{"formula": "CaAu3Zn3", "sg": "P63/m", "xc": "PET-OMat-S (machine-learned potential)", "minimum optical phonon frequency ω_min at the Γ point (imaginary modes negative) [cm^-1]": 25.80}
{"formula": "Hf2Ge", "sg": "I4/mcm", "case": "substitutional Sb impurity at the Hf site (SbHf), sublattice concentration 1/16", "xc": "vdW-DF3-opt2", "remark": "doubtful: it includes the strain energy of another functional's geometry", "ΔE_sub [eV]": 1.87}
{"formula": "Y6SiTe3S2", "sg": "C2/m", "xc": "r2SCAN meta-GGA", "mean density of states in a window of roughly ±0.4 eV centred on EF [states/eV per atom]": 0.363}
{"formula": "Ir4Ni5", "sg": "I4/mmm", "case": "(110) slab, 5.5 Å slab", "xc": "r²SCAN+rVV10", "work function Φ [eV]": 5.27}
{"formula": "PdZrAs2", "sg": "P4/nmm", "case": "(100) slab, 7.7 Å slab", "xc": "DFT (PBEsol)", "mean density of states in a window of roughly ±0.2 eV centred on EF [states/eV per atom]": 0.690}
{"formula": "TlCdF2Cl", "sg": "P4mm", "case": "neutral H interstitial, 30-atom cell, from the pure elements", "xc": "rVV10", "ΔEf [eV]": 1.50}
{"formula": "Nb5B2P", "sg": "Fmmm", "case": "substitutional C impurity at the P site (CP), sublattice concentration 1/4", "xc": "HSE12", "remark": "doubtful: the average over energy may be far from the value at the Fermi level itself, and can even change the other way", "mean density of states in a window of roughly ±0.4 eV centred on EF [states/eV per atom]": 0.166}
{"formula": "Ti5NiSb3", "sg": "P63/mcm", "case": "substitutional Mg impurity at the Ti site (MgTi) (8-fold site), sublattice concentration 1/20", "xc": "DFT (PBEsol)", "ΔE_sub [eV]": 1.30}
{"formula": "HfTiCu", "sg": "P4/nmm", "case": "(110) slab, 8.6 Å slab", "xc": "HISS", "remark": "doubtful: it includes the strain energy of another functional's geometry", "surface formation energy [J m⁻²]": 2.17}
{"formula": "LuFe2Si2", "sg": "I4/mmm", "xc": "PET-OMat-S (machine-learned potential)", "average volume per atom [Å³ per atom]": 14.4}
{"formula": "dihafnium sulfide", "sg": "P63/mmc", "xc": "OFR2", "mean density of states in a window of roughly ±0.4 eV centred on EF [states/eV per atom]": 0.461}
{"formula": "tin disulfide", "sg": "C2/m", "case": "substitutional Te impurity at the S site (TeS), sublattice concentration 1/24", "lab value": "undoped SnS2 (CdI2 type, P-3m1): band gap = 2.22 eV (single crystal, 300 K, indirect, allowed transitions, optical absorption)", "xc": "HSE06+D3(BJ)", "calculated width of the largest electronic gap close to EF [eV]": 2.667, "calculated occupied-unoccupied gap [eV]": 2.667}